Computed values

| compound | symmetry | case | functional | remark | result |
|---|---|---|---|---|---|
| hexagonal BiCuSr | P6̄m2, No. 187 | Sb substitutional on Bi, 1/8 substitution | PBEsol | - | average DOS within approximately ±0.4 eV of the Fermi level 0.280 states/eV per atom |
| YMg₂As₂ | - | (11-20) film, ≈11-Å-thick layer, indices in the ordered crystal's lattice basis | LDA | - | average DOS within approximately ±0.2 eV of the Fermi level 0.437 states/eV per atom |
| monoclinic Cu₂Ag₃La₂ | C2/m, No. 12 | neutral La-site vacancy, 28-site supercell, all Δμ = 0 relative to the elemental phases | vdW-DF-C09 | doubtful: it includes the strain energy of another functional's geometry | defect formation enthalpy ΔHf 3.36 eV |
| tetragonal NiCo₂Rh(110) slab | P4mm, No. 99 | 7.2 Å thick film | r2SCAN | - | average DOS within approximately ±0.2 eV of the Fermi level 1.008 states/eV per atom; spin polarisation near the Fermi level -73.06 %; largest single-site spin moment (m_max) 2.163 Bohr magnetons |
| Cs₂HOCl | - | (010) film, ≈9-Å-thick layer, indices in the ordered crystal's lattice basis | PBEsol | - | conduction band minimum below the vacuum level 1.31 eV |
| hexagonal AlMn₄C₂As(112̄0) slab | P6̄m2, No. 187 | 5.8 Å thick film | PBEsol | - | surface formation energy 2.13 J/m^2 |
| hexagonal Ni₃BaGe₂ | P6₃/mmc, No. 194 | - | r2SCAN | - | average DOS within approximately ±0.4 eV of the Fermi level 0.611 states/eV per atom |
| rhombohedral CoFeTi₂Sb₂(112̄0) slab | R3m, No. 160 | 6.2 Å thick film | PBEsol | - | vacuum work function 4.22 eV |